Calculations on an isolated Br⁰–Hf⁰ atom pair (stationary Br atom bombarded by Hf at the stated lab energy, classical treatment, repulsive wall only, lowest state found) with scalar-relativistic r2SCAN (remark: not checked against measurements) yield a nuclear contribution to the stopping cross section at 323 eV of 680 eV Å², a nuclear contribution to the stopping cross section at 970 eV of 1290 eV Å², a nuclear contribution to the stopping cross section at 3234 eV of 2390 eV Å² and a nuclear contribution to the stopping cross section at 9701 eV of 4020 eV Å².
With scalar-relativistic r2SCAN, we obtain for an isolated pair of neutral F and Si atoms (lowest electronic state found, classical scattering by the repulsive part of the potential, Si striking F at rest, by laboratory energy) (remark: not checked against measurements) a nuclear contribution to the stopping cross section at 248 eV of 248 eV Å², a nuclear contribution to the stopping cross section at 743 eV of 418 eV Å², a nuclear contribution to the stopping cross section at 2478 eV of 570 eV Å² and a nuclear contribution to the stopping cross section at 7435 eV of 683 eV Å².
With scalar-relativistic r2SCAN, we obtain for an isolated Be⁰–Sn⁰ atom pair (stationary Be atom bombarded by Sn at the stated lab energy, classical treatment, repulsive wall only, lowest state found) (remark: not checked against measurements) a nuclear contribution to the stopping cross section at 1417 eV of 461 eV Å², a nuclear contribution to the stopping cross section at 4252 eV of 755 eV Å², a nuclear contribution to the stopping cross section at 14172 eV of 1100 eV Å² and a nuclear contribution to the stopping cross section at 42517 eV of 1360 eV Å².
Calculations on an isolated Se⁰–Rb⁰ atom pair (stationary Se atom bombarded by Rb at the stated lab energy, classical treatment, repulsive wall only, lowest state found) with scalar-relativistic r2SCAN (remark: not checked against measurements) yield a nuclear contribution to the stopping cross section at 208 eV of 486 eV Å², a nuclear contribution to the stopping cross section at 625 eV of 874 eV Å², a nuclear contribution to the stopping cross section at 2082 eV of 1530 eV Å² and a nuclear contribution to the stopping cross section at 6247 eV of 2410 eV Å².
Calculations on an isolated Si⁰–Ag⁰ atom pair (stationary Si atom bombarded by Ag at the stated lab energy, classical treatment, repulsive wall only, lowest state found) with scalar-relativistic r2SCAN (remark: not checked against measurements) yield a nuclear contribution to the stopping cross section at 484 eV of 579 eV Å², a nuclear contribution to the stopping cross section at 1452 eV of 1090 eV Å², a nuclear contribution to the stopping cross section at 4841 eV of 1850 eV Å² and a nuclear contribution to the stopping cross section at 14522 eV of 2670 eV Å².
With scalar-relativistic r2SCAN, we obtain for an isolated Rb⁰–Pb⁰ atom pair (stationary Pb atom bombarded by Rb at the stated lab energy, classical treatment, repulsive wall only, lowest state found) (remark: not checked against measurements) a nuclear contribution to the stopping cross section at 141 eV of 336 eV Å², a nuclear contribution to the stopping cross section at 424 eV of 628 eV Å², a nuclear contribution to the stopping cross section at 1412 eV of 1180 eV Å² and a nuclear contribution to the stopping cross section at 4237 eV of 1930 eV Å².
Calculations on an isolated Li⁰–Cd⁰ atom pair (stationary Li atom bombarded by Cd at the stated lab energy, classical treatment, repulsive wall only, lowest state found) with scalar-relativistic r2SCAN (remark: not checked against measurements) yield a nuclear contribution to the stopping cross section at 1720 eV of 400 eV Å², a nuclear contribution to the stopping cross section at 5159 eV of 617 eV Å², a nuclear contribution to the stopping cross section at 17198 eV of 874 eV Å² and a nuclear contribution to the stopping cross section at 51594 eV of 1050 eV Å².
Calculations on an isolated Sc⁰–Ru⁰ atom pair (stationary Ru atom bombarded by Sc at the stated lab energy, classical treatment, repulsive wall only, lowest state found) with scalar-relativistic r2SCAN (remark: not checked against measurements) yield a nuclear contribution to the stopping cross section at 144 eV of 223 eV Å², a nuclear contribution to the stopping cross section at 433 eV of 436 eV Å², a nuclear contribution to the stopping cross section at 1445 eV of 820 eV Å² and a nuclear contribution to the stopping cross section at 4334 eV of 1240 eV Å².